Computed values

formula & space group & case & functional & remark & result \\
\hline
reaction SiH$_{4}$* → SiH$_{3}$* + H* on Ru/Si-terminated CsCl-type RuSi(110) & - & - & rev-vdW-DF2 & this method missed its lab check; it probably has a faster way to split & intrinsic activation energy of the surface step, from the adsorbed reactant 0.35 eV; transition-state energy referenced to the vapor-phase reactant -1.21 eV \\
amorphous gallium zinc oxide with an atomic Ga:Zn ratio of 1:2 & - & Zn atom (bonded to 4 O; 3.60 Å from the defect) at interstitial H (charge -1; as a hydroxyl; nearest metals Zn at 2.5 Å, Zn at 2.7 Å, Zn at 2.8 Å, Ga at 2.9 Å and Ga at 3.0 Å) & r²SCAN & such values missed their lab check; a learned potential made the glass; it may ionize in a larger cell; metals trap two of the electrons, and in HSE06 such forms are almost never as stable as charge +1 & electric quadrupole interaction constant C_Q(⁶⁷Zn) 23.6 MHz; EFG asymmetry parameter η 0.49 \\
amorphous InGaZnO4 of low density (5.53 g/cm³) & - & O atom (bonded to 1 In, 1 Ga and 2 Zn; 2.58 Å from the defect) at an O vacancy holding one H (charge +1; as H on metal; the missing O was bonded to 3 In and 1 Zn; nearest metals In at 1.8 Å, In at 2.5 Å, In at 2.8 Å, In at 2.9 Å and Zn at 3.0 Å) & HSE06 on r2SCAN geometries & such values missed their lab check; a learned potential made the glass & NQCC C_Q for ¹⁷O 4.15 MHz \\
gaseous FeCl(CO)3 & - & name: tricarbonylchloroiron & ωB97M-V//ωB97X-D3(BJ) & a ground state's spin is unsure; spin-contaminated & E(anion, optimized) − E(anion, neutral geometry) -1.20 eV \\
Si-doped polar orthorhombic (Pca2_1) Hf$_{0.5}$Zr$_{0.5}$O$_{2}$ with Si on 6.25% of the cation sites and uncompensated vacancies on 3.12% of the O sites & - & zero external stress, random alloy modelled by one Hf$_{15}$Zr$_{15}$Si$_{2}$O$_{62}$ SQS & PBEsol & not checked against measurements; the polar phase is strongly distorted; uncertain, as one strain is very soft & Hill-averaged bulk modulus 188 GPa; shear modulus (Voigt–Reuss–Hill average) 76 GPa \\
amorphous SiO$_{2}$ film surface with an areal OH density of 4.1/nm² & - & reaction O-H* + Ru(dmpd)2 → O-Ru(dmpd)* + Hdmpd (Ru(dmpd)2 = bis(2,4-dimethylpentadienyl)ruthenium) at a full inhibitor layer of bis(dimethylamino)dimethylsilane (bound by SiMe2(NMe2)2 + H* → SiC4H12N* + C2H7N; 2.1 per nm²), 1.45 nm² periodic slab model & rev-vdW-DF2//r2SCAN+rVV10 & not checked against measurements; one patch of a glass that a learned potential made; the slab has a lower form & reaction energy to the adsorbed products, relative to the separated reactants 0.85 eV \\
clean Al(111) & - & surface Al atom (bonded to 10 Al, and to Mo of the adsorbate; 2.2 Å below the adsorbate-free surface's top heavy atom) beside the adsorbed product of the step MoO2Cl* → MoO2* + Cl* (earlier: MoO2Cl2 dissociates at its bond to Cl), adsorbate coverage of 0.91 per nm² & r2SCAN on r2SCAN+rVV10 geometries & the product may have lower forms & ground-state q$_{Bader}$(Al) 0.32 e; Bader atomic charge q(Al) in the core-hole final state, hole charge counted -1.42 e \\
elementary step CH$_{3}$C(C)O* + O* → CH$_{2}$C(C)O* + OH* on Mo(110) & - & - & rev-vdW-DF2 & this method missed its lab check & activation barrier from reactants adsorbed at infinite separation 1.49 eV \\
Zr2Si & I4/mcm & interstitial Si & r2SCAN + transition-state theory with r2SCAN vibrations & this method missed its lab check on diffusion in compounds; a lower path may exist & log₁₀(D$_{d}$ / cm² s⁻¹) of the defect itself at 300 °C, perpendicular to the c axis -14.1 \\
initially clean Ge(100)-p(2×2) with buckled dimers after adsorption of 3.1 HF molecules per nm² & - & in-plane supercell area: 1.28 nm2 & r2SCAN+rVV10 & this method missed its lab check on level shifts & highest occupied state of the slab relative to the vacuum level -6.07 eV; lowest unoccupied state of the slab, referenced to the vacuum level -4.67 eV \\
TS(MoO$_{2}$Br$_{2}$ + SiH$_{2}$Cl$_{2}$ → MoO$_{2}$(SiHCl$_{2}$)Br + HBr, gas-phase silylation) & - & on the singlet potential energy surface & ωB97X-D3(BJ) & - & r(H–Br) for the bond being formed 1.53 Å; Mayer bond order of the forming H-Br bond 0.64 \\
single adatom of Cu on the W(110) substrate capped with one pseudomorphic Nb layer & - & - & r2SCAN+rVV10 & this method missed its lab check on metal adatoms; the added element's arrangement is assumed & adatom adsorption energy, E$_{ads}$ = E(slab+atom) − E(slab) − E(atom) -3.785 eV \\
zinc-blende SiGe & F-43m & Ir on Si's site, an ordered alloy, in its lowest form at each charge & r²SCAN & not checked against measurements & (+/0) CTL above the VBM 0.41 eV; dε(+1/0)/dP, referenced to the VBM -1 meV/GPa; pressure coefficient of the (+1/0) transition level relative to the conduction band, as depth below the CBM -17 meV/GPa \\
aqueous-phase B–O cleavage of the borosilicate glass model B(OH)F–OSi(OH)$_{3}$ by the HF/H$_{3}$O⁺ combination & - & associative reaction path, 1 M etchant as a preformed complex, 3 added explicit waters & ωB97M-V/SMD//B3LYP-D4 & this method missed its lab check; rough, as its top isn't a saddle & Gibbs free energy barrier at 25 °C (largest rise from the reactants or any preceding minimum, including off-path minima) 44.9 kJ/mol; log10 k (Eyring, per bond, k in s⁻¹, 25 °C, 1 M preassociated etchant) 4.9 \\
amorphous indium gallium zinc oxide with an atomic ratio of In:Ga:Zn = 3:1:1 & - & O atom (neighbours Ga at 1.86 Å (which has 5 O), Ga at 1.90 Å (4 O), In at 2.05 Å (5 O); 2.48 Å from the defect) at an O vacancy holding one H (charge +1; as H on metal; the missing O was bonded to 3 In and 1 Ga; nearest metals Ga at 1.7 Å, In at 2.3 Å, In at 2.6 Å, In at 2.7 Å and In at 3.3 Å) & r2SCAN ΔSCF & not checked against measurements; a learned potential made the glass; without the cell's charged background, about 0.2 eV higher per unit of positive charge & O 1s binding energy relative to the average for oxygen in the defect-free film -0.03 eV \\
Si(nPr)(OMe)3 adsorbed on Si(100)-(2×1), with one Cl on each dimer atom & - & non-dissociative adsorption, θ = 0.42 nm⁻² & rev-vdW-DF2//r2SCAN+rVV10 & not checked against measurements & adsorption energy E$_{ads}$ (negative = exothermic) -0.46 eV \\